{"formula": "Ag6 Al11 Ga1 La6 Pd6", "sg": "Cmm2", "xc": "r2SCAN", "D(E) averaged from about 0.4 eV below to about 0.4 eV above EF [states/eV per atom]": 0.608}
{"formula": "C1 Se1 Ti1 Zr1", "sg": "P63mc", "case": "neutral titanium-on-zirconium antisite (TiZr), 32-atom cell", "xc": "PBEsol", "D(E) averaged from about 0.4 eV below to about 0.4 eV above EF [states/eV per atom]": 0.286}
{"formula": "güggenite (MgCu2O3)", "xc": "r2SCAN+rVV10", "D(E) averaged from about 0.4 eV below to about 0.4 eV above EF [states/eV per atom]": 0.338}
{"formula": "Ag1 Ga4 Ir3 La2", "sg": "P-4m2", "case": "neutral missing gallium atom (VGa) (site 2 of 3), 30-atom cell", "xc": "PBEsol", "D(E) averaged from about 0.4 eV below to about 0.4 eV above EF [states/eV per atom]": 0.634}
{"formula": "LaNiSb2", "sg": "P4/nmm", "case": "Al substituting for Ni, 25% Al", "xc": "LAK", "D(E) averaged from about 0.4 eV below to about 0.4 eV above EF [states/eV per atom]": 0.518}
{"formula": "IrSn2", "sg": "Fm-3m", "case": "Pt substituting for Sn, 1 in 16", "xc": "HSEsol", "D(E) averaged from about 0.4 eV below to about 0.4 eV above EF [states/eV per atom]": 0.378}
{"formula": "Al1 Ba1 Ca1 Pt1", "sg": "R3m", "case": "strontium incorporated on the barium sublattice (SrBa), 1 in 7", "xc": "PBEsol", "D(E) averaged from about 0.4 eV below to about 0.4 eV above EF [states/eV per atom]": 0.875}
{"formula": "Cu1 In1 Pd1 Rh1", "sg": "F-43m", "case": "ruthenium incorporated on the rhodium sublattice (RuRh), 1 in 8", "xc": "PBEsol", "D(E) averaged from about 0.4 eV below to about 0.4 eV above EF [states/eV per atom]": 0.489}
{"formula": "Ge1 S4 Sc6 Sn1", "sg": "C2/m", "xc": "PBEsol", "D(E) averaged from about 0.4 eV below to about 0.4 eV above EF [states/eV per atom]": 0.568, "excess enthalpy over a mechanical mixture of P-3m1 Sc3GeS2 and P-3m1 Sc3SnS2 [meV per atom]": 28.93}
{"formula": "Ag5 In1 Sn1", "sg": "C2/c", "xc": "HSE06", "D(E) averaged from about 0.4 eV below to about 0.4 eV above EF [states/eV per atom]": 0.225}
{"formula": "Ag7 Pt5", "sg": "Pm", "case": "neutral oxygen interstitial (O_i), 36-atom cell", "xc": "PBEsol", "D(E) averaged from about 0.4 eV below to about 0.4 eV above EF [states/eV per atom]": 0.503}
{"formula": "TaZn2", "sg": "P63/mmc", "xc": "PBEsol", "D(E) averaged from about 0.4 eV below to about 0.4 eV above EF [states/eV per atom]": 0.611}